First-principles data

We ran LAK ΔSCF on r2SCAN geometries on a Zr atom (bonded to 7 O at 1.99 to 2.79 Å; bonded to the added O; 3.6 Å into the amorphous ZrO2 from the electrode's outer plane) at interstitial O (1.7 Å into the amorphous ZrO2 from the electrode's outer plane) in a stack of TiN(001)/a-ZrO2/TiN(001) stack with 5.2 extra O atoms per nm² (remark: atoms' shifts narrowly missed their lab check; one small model of the interface; includes a wider rearrangement of the stack; atoms move off their sites; the oxide's binding energies are probably too high) and found that its difference of the Zr 3d binding energy from that of gaseous ZrF4 (the solid's counted from the Fermi level, and the gas's from the vacuum level) is -9.49 eV.
When Mo(OH) adsorbed on Si-terminated Mo3Si(110) is calculated with optB88-vdW//rev-vdW-DF2 (remark: the same calculation in rev-vdW-DF2 missed its lab check), the formation energy (against Mo(s), H2O(g) and H2(g)) is -0.21 eV.
We ran harmonic transition-state theory on rev-vdW-DF2 on the reaction MoH2(EtCp)* → MoH2* + (EtCp)* on Mo(110) (remark: this method missed its lab check on barriers; a much lower path may exist; DFT didn't follow the whole path) and found that its log10 of the forward rate constant in s⁻¹ (200 °C) is -1.6, its log10 of the forward rate constant in s⁻¹ (300 °C) is 0.9, its log10 of the forward rate constant in s⁻¹ (400 °C) is 2.7 and its log10 of the backward rate constant in s⁻¹ (300 °C, per site at unit coverages) is 1.1.
When the gas-phase ion-pair formation e⁻ + GeCl2(OH)2 → GeCl(OH)2⁺ + Cl⁻ + e⁻ is calculated with r2SCAN-D4//ωB97X-D3(BJ) (remark: not checked against measurements), the thermochemical threshold energy at 0 K is 8.42 eV.
We ran r2SCAN+rVV10 on a C atom (in CO; bonded to O, and to Ni of the surface) of reacted W(CO)6 (split into C5O5W (on Al and Ni) and CO (on Ni)) on clean NiAl(110) (coverage 1.08 per nm²) (remark: other products may be lower) and found that its bond length C-O is 1.15 Å, its bond length C-Ni (to the surface) is 1.75 Å and its height above the adsorbate-free surface's top heavy atom is 1.8 Å.
We ran DFT-r2SCAN on the Σ37 (750)[001] symmetric tilt grain boundary in bcc Nb and found that its radius of the largest interstitial hole, to the nearest nucleus is 2.08 Å.
When Si substitutional at the Se site of freestanding single-layer InSe is calculated with rev-vdW-DF2 (remark: not checked against measurements), the formation energy when neutral (from diamond-structure Si and solid Se) is 2.90 eV.
We ran r2SCAN ΔSCF on r2SCAN+rVV10 geometries on an F atom (bonded to W, and to Al of the surface; F-W 2.05 Å, F-surface Al 1.89 Å; one of 2 alike) of intact adsorbed WF6 on bare RuAl(110) (coverage 1.00 per nm²) (remark: not checked against measurements; partly dissociated, with a bond stretched by over 18%; at best metastable, as a reacted form is lower) and found that its core-level F 1s binding-energy shift (relative to F bonded to W in gaseous WF6, after adding the adsorbate-free surface's work function) is -3.60 eV, its initial-state part of the F 1s shift (relative to F bonded to W in gaseous WF6, after adding the adsorbate-free surface's work function) is -1.05 eV and its final-state (screening) part of the F 1s shift (relative to F bonded to W in gaseous WF6, after adding the adsorbate-free surface's work function) is -2.55 eV.